DFT results

With r²SCAN+rVV10, we obtain for Al-doped brookite TiO2 (2 Al on Ti sites and 1 oxygen vacancy per 8 f.u.) (single quasirandom atomic arrangement, relaxed to σij = 0) (remark: this method missed its lab check; these methods wrongly put other TiO2 phases below rutile; the brookite cell's phonons weren't tested) a total energy with respect to the rutile phase of -21.1 meV per formula unit.
Calculations on monolayer WSSe (Se-W-S from bottom to top) on monolayer WSe2 with AbA CbC stacking (stacking listed bottom to top, anions in uppercase, layers strained to a common in-plane lattice constant) with HSE06-D3(BJ) on r²SCAN+rVV10 geometries (remark: not checked against measurements) yield a ΔV (top vacuum − bottom vacuum) of -728.1 mV.
Calculations on Ru_Al in AlN (μ_tot(q = +2) = 1 μB, μ_tot(q = +1) = 0 μB) with DFT-HSE06 yield a mass-weighted atomic displacement between the relaxed +2 and +1 charge states of 0.94 amu^½ Å and a peak atomic displacement for the +2/+1 charge-state pair of 0.07 angstrom.
Calculations on (20-23)[1-210] symmetric tilt grain boundary in hcp Ru with DFT-r2SCAN (remark: not checked against measurements) yield a work of separation into two free surfaces of 4.91 J/m2.
With DFT (LDA), we obtain for wurtzite GaN with 8.33% Ca and 8.33% Si on the cation sublattice (zero stress, one Ga40Ca4Si4N48 special quasirandom structure (SQS)) (remark: the same calculation in HSE06 missed its lab check) a calculated VBM–CBM gap (counting any defect levels) of 1.8 eV.
Calculations on the reaction F(g) → F(surface) on F-covered Si(100) at 5.1 F atoms/nm², starting from the clean p(2×2) buckled-dimer surface (1.18 nm² supercell) with r²SCAN+rVV10 (remark: this method missed its lab check on metals) yield a coverage-averaged reaction energy, 0 → this coverage of -5.73 eV.
With ωB97X-D3(BJ), we obtain for the reaction Ga(CH3)3(g) + SiH3N(CH3)2(g) → Ga(N(CH3)2)(CH3)2(g) + SiH3CH3(g) (ligand exchange) a S(TS) − S(separated reactants) at 298 K and 1 bar on the singlet spin surface of -212.2 J/(mol K) and a change in zero-point energy on going from the free reactants to the singlet transition state of 12.0 kJ mol⁻¹.
Calculations on Ge at the fcc Cu Σ5 (310)[001] symmetric tilt GB (on a Cu site at a distance of 1.1 Å from the grain boundary plane, 1 solute atom per 0.81 nm² of boundary) with DFT-r2SCAN (remark: this method missed its lab check) yield an E_seg vs. substitutional solute in bulk Cu (E_seg < 0: segregation favored) of -0.39 eV.
Calculations on dissociative electron attachment to gas-phase PbO producing Pb⁻ and O with CCSD(T)//ωB97X-D3(BJ) (remark: not checked against measurements; some of this molecule's thresholds have a large triples correction) yield a thermochemical threshold at 0 K of 3.66 eV.
Calculations on the gas-phase dissociation GaH2(NHtBu) → GaH2 + NHtBu with ωB97M-V//ωB97X-D3(BJ) (remark: not checked against measurements) yield a bond cleavage energy at 0 K of 3.70 eV.
With rev-vdW-DF2//r²SCAN+rVV10, we obtain for Mo(CO)6 adsorbed on a full inhibitor layer of 3-hexyne (bound by hexyne → C6H9* + ½ H2; 3.4 per nm²) on clean W(110) (surface cell area 1.48 nm²) (remark: not checked against measurements) a molecular ΔE_ads (negative for binding) of -0.36 eV.
With PBEsol on r²SCAN+rVV10 geometries, we obtain for rutile TiO2 with 7 Ti replaced by Ge in a supercell of 8 formula units (one quasi-random cell, stress-free, space group Immm, the ideal rutile cell's axes a ≤ b) (remark: not checked against measurements) an a-axis Born effective charge averaged over the O atoms of -2.18 e, a mean Born effective charge Z*bb of O of -2.18 e and an average Born effective charge of O along the c axis of -2.39 e.